| Crystal | Space group | System | Method | Result |
|---|---|---|---|---|
| Ti5Nb4Al | P4/mmm | constrained to the Ti5W4Al lattice | r²SCAN+SOC | density of states within about 0.2 eV of the Fermi level 1.488 states/eV per atom |
| PdTi | Pm-3m | under an applied pressure of 16 GPa | r2SCAN | density of states within about 0.2 eV of the Fermi level 1.339 states/eV per atom; mean Fermi velocity 4.068 10⁵ m/s; elastic constant C11 202.4 GPa; elastic constant C12 250.1 GPa; elastic constant C44 61.80 GPa |